Calculated properties

Li3Co2(PO4)(P2O7) in No. 1 by r2SCAN+U => maximum local magnetic moment 2.62 μB, magnetisation μ0M 0.00 T, energy advantage of parallel spin alignment over the best alternative arrangement -1 meV per magnetic atom
PbCr2O8 in No. 164 by r2SCAN+rVV10 => enthalpy of formation -1.46 eV/atom